DFT results

HSE predicts that InGa₅As₂PSb₃ (No. 8) (remark: doubtful: it includes the strain energy of another functional's geometry) has an alloy formation enthalpy from the Cm parent compounds InGa₅As₃Sb₃ and InGa₅P₃Sb₃ of 3.745 meV/atom.